Computed values

We ran DFT (PBEsol) on Cu2SrBaS2F2 (P4mm) (remark: without LO-TO splitting) and found that its highest phonon wavenumber at q = 0 (without LO–TO splitting) is 307 cm⁻¹.

We ran SevenNet-0 (machine-learned potential) on CuSbAs2 (I-42d) and found that its formation energy is 0.07 eV/atom.

We ran CAM-B3LYP on KHgN3O6 (R3) and found that its cell volume per atom is 14.7 Å^3/atom.

We ran HSE06 hybrid DFT on Bi2Rb3Cs3 (P3m1) (biaxial ε_∥ = +1.6%, (0001) plane) and found that its perpendicular strain ε_⊥ along the (0001) normal is -0.577 %.

When Nb2SbO7F (Cmmm) (biaxial ε_∥ = -1.5%, (001) plane) is calculated with HSE06 hybrid DFT, the calculated band gap is 3.46 eV.

We ran DFT (PBEsol) on NaBeAs (P63/mmc) (+1% biaxial strain in the (10-10) plane) and found that its lowest zone-center optical phonon frequency (negative if imaginary) is 63.53 cm⁻¹.

We ran HSE06+D3 on Te2Se (P63mc) (+1.5% uniaxial strain parallel to [0001]) (remark: doubtful) and found that its hole effective mass m_h* harmonically averaged over directions is 0.347 mₑ.

We ran MACE-MPA-0 (machine-learned potential) on Al2CoIr2ReTi2 (P-4m2) and found that its lowest zone-center optical phonon frequency (negative if imaginary) is 109.8 cm⁻¹.

When Sb2CrO2S3 (I4/mmm) (ISPIN = 1) is calculated with HISS (remark: doubtful: it includes the strain energy of another functional's geometry), the energy difference ΔE relative to the ferromagnetically initialised solution is 2829 meV per Cr atom.

When C5H3BrN2O2 (P1) (at 4 GPa) is calculated with vdW-DF-cx, the effective mass of electrons is 1.70 mₑ.

We ran DFT (PBEsol) on AgPtF6 (R-3) (at 4 GPa) and found that its cell volume per atom is 12.5 Å^3/atom.

We ran r2SCAN meta-GGA on SnAlCo (Pnma) and found that its DOS near E_F (about ±0.4 eV) is 0.534 states/eV per atom.

When PdNiZr4P2 (Pm) is calculated with r2SCAN meta-GGA, the formation energy is -1.07 eV/atom.

When Al3Fe3Si (R-3m) is calculated with PET-OMat-S (machine-learned potential), the cell volume per atom is 12.7 Å^3/atom.

When Mn6S4SeTe (Cm) (constrained to the Cd6S4SeTe lattice) is calculated with r2SCAN+rVV10, the calculated band gap is 0.57 eV.

When C10H12N2O8Se2 (P-1) is calculated with rVV10, the effective mass of electrons is 4.09 mₑ.

We ran HSE06 hybrid DFT on CdCu2SiSe2Te2 (Fmm2) (biaxial ε_∥ = -0.75%, (100) plane) and found that its cell parameter a is 8.434 Å, its b-axis length is 8.437 Å, its cell length c is 11.33 Å, its ρ is 5.607 g/cm3, its average nearest-neighbor distance is 2.448 Å and its minimum first-shell coordination distance d_min of Cu is 2.454 Å.

We ran r2SCAN+SOC on RhAlCu2 (Pmm2) and found that its cell volume per atom is 12.8 Å^3/atom.

When TiGeO4 (P-4m2) is calculated with r2SCAN meta-GGA (remark: doubtful), the formation energy is -2.41 eV/atom.

We ran r2SCAN+D3(BJ) on C4H4N6Te5 (P21/c) and found that its hole effective mass m_h* harmonically averaged over directions is 2.016 mₑ.

When Sn2CuNi8Pd (P3m1) is calculated with r2SCAN meta-GGA, the DOS near E_F (about ±0.4 eV) is 1.116 states/eV per atom.

When Ag5Ga4 (I4/mmm) is calculated with PET-OMAD-S (machine-learned potential) (remark: without LO-TO splitting), the highest phonon wavenumber at q = 0 (without LO–TO splitting) is 148 cm⁻¹.

We ran r2SCAN meta-GGA on CdGeTe2 (P4/mmm) and found that its DOS near E_F (about ±0.2 eV) is 0.229 states/eV per atom and its average band velocity magnitude at E_F is 4.336 10⁵ m/s.

We ran MACE-MPA-0 (machine-learned potential) on Pd2BaSi (Pmmn) and found that its incompressibility is 57 GPa.